| formula | symmetry | system | theory | remark | energy of formation [eV] |
|---|---|---|---|---|---|
| GaAlNAs | P3m1 | neutral As-on-Ga antisite, 36-atom cell, from the pure elements | PBE+D3(BJ) | doubtful: it includes the strain energy of another functional's geometry | 1.65 |
| ordered Mg0.5Zn0.5O | Cmmm | neutral oxygen vacancy (site 2 of 2), 32-atom cell, from the pure elements | r²SCAN | doubtful: it includes the strain energy of another functional's geometry | 5.23 |